Computed values

Fe2Ir3 (R-3m), (01-15) surface | DFT (r2SCAN) | work function 5.22 eV
NaTa3N5 (100) (No. 63) | DFT (r2SCAN) | work function 2.59 eV
Fe5Ni7 (100) (No. 12) | DFT (r2SCAN) | work function 4.61 eV
CaYNi (010) (No. 63), nonmagnetic calculation | DFT (r2SCAN) | work function 2.62 eV
Ti4Sn (013) (No. 74) | DFT (r2SCAN) | work function 3.83 eV
Sc2Au2Sn (100) (No. 127) | DFT (r2SCAN) | work function 4.38 eV
Ti5Ga4 (10-12) (No. 193) | DFT (r2SCAN) | work function 4.00 eV
CaCuBi (100) (No. 216) | DFT (r2SCAN) | work function 3.42 eV
MnCoSi2 (10-1) (No. 4), nonmagnetic calculation | DFT (PBEsol) | work function 5.20 eV
Mn2Al (102) (No. 139) | DFT (r2SCAN) | work function 4.26 eV
HfZrSb (001) (No. 139) | DFT (r2SCAN) | work function 3.20 eV
ZrMnPt6 (113) (No. 123) | DFT (r2SCAN) | work function 4.91 eV
LaSnBi (150) (No. 63) | r²SCAN+rVV10 | work function 3.87 eV
MnSiB (011) (No. 11) | DFT (r2SCAN) | work function 4.91 eV
RhAg8 (100) (No. 139) | DFT (r2SCAN) | work function 4.27 eV
Zr2NiAs (111) (No. 11), nonmagnetic calculation | DFT (r2SCAN) | work function 3.80 eV
TbPt3Zn2 (10-14) (No. 194) | DFT (r2SCAN) | work function 4.21 eV
PaN (100) (No. 225) | DFT (r2SCAN) | work function 2.41 eV
La3Al2Ge2 (Immm), (001) surface | DFT (r2SCAN) | work function 2.26 eV
MnFe4Ga (01-12) (No. 164) | DFT (r2SCAN) | work function 4.59 eV
bilayer Ruddlesden-Popper Sr3Mo2O7 (001) | DFT (r2SCAN) | work function 1.58 eV
Fe3Al2Si4 (Cmcm), (010) surface, no spin | DFT (r2SCAN) | work function 3.90 eV
ScNi2Si2 (103) (No. 139), nonmagnetic calculation | DFT (r2SCAN) | work function 4.43 eV
TaOs3 (20-21) (No. 194) | DFT (r2SCAN) | work function 4.94 eV
L12 TaCo3 (221) (No. 221) | DFT (r2SCAN) | work function 4.59 eV
Mn2Pd5Sn (201) (No. 55) | DFT (r2SCAN) | work function 4.60 eV
Li2Pd (P6/mmm), (30-31) surface | DFT (r2SCAN) | work function 2.87 eV
ThAlSi2 (P-3m1), (10-11) surface | DFT (r2SCAN) | work function 3.63 eV
Ti4BN2 (023) (No. 63) | DFT (r2SCAN) | work function 3.61 eV
ScFe2Si2 (Pbcm), (011) surface | DFT (r2SCAN) | work function 4.18 eV
Nb5N6 (11-20) (No. 193) | DFT (r2SCAN) | work function 3.68 eV
La2GdO3 (10-12) (No. 164) | DFT (r2SCAN) | work function 2.34 eV